CaPdBi, (100) film, about 11 Å thick (on the ordered crystal's own axes), with Zn for the outermost Bi / HSE12 / density of states within about 0.2 eV of the Fermi energy 0.371 states/eV per atom